tetragonal TaCo2Ni (I-4m2), (100)-oriented surface, 7.2 Å slab
functional: DFT (r2SCAN)
remark: doubtful
surface energy: 2.84 J/m^2